Calculated properties

Compound; Symmetry; System; Theory; Remark; Result
HfNb2Si2; No. 127; -; PET-OMat-S (machine-learned potential); -; "elastic constant C44 104.1 GPa; Poisson's ratio (Hill average) 0.257; longitudinal speed of sound in a polycrystal 6.036 km/s; transverse speed of sound in a polycrystal 3.452 km/s; elastic Debye temperature 447.6 K"
In5GaAl3As9; P1; close pair; r2SCAN0; doubtful: it includes the strain energy of another functional's geometry; interaction energy of the pair (negative for attraction) -0.004 eV
SbVS4; No. 12; 2D sheet, 2-layer slab; rVV10; doubtful: the cells may differ in a second way, such as a distortion that only some of them made, so their differences needn't come from the stated change; cleavage energy 0.34 J/m2
YZnSn; No. 194; indium atom occupying a tin lattice site (InSn), 1 out of 12; LDA; -; density of states within about 0.4 eV of the Fermi level 0.201 states/eV per atom
PbSiGe6; I-4; -; vdW-DF3-opt1; doubtful: it includes the strain energy of another functional's geometry; energy of mixing from SiGe3 and PbGe3 in the I-42d structure 24.42 meV/atom
strontium trisulfide (SrS3); -; (100) surface slab, approximately 13 Å thick, with Te on the outermost S sites; vdW-DF-cx; -; electron affinity 4.04 eV
In2AlTe4; I-42m; (101) surface, 17.0 Å film; HSE06; -; calculated band gap 0.00 eV
Ga3Al2BAs6; P1; -; r²SCAN; -; "lattice constant a 3.909 Å; lattice constant b 6.794 Å; lattice constant c 10.34 Å"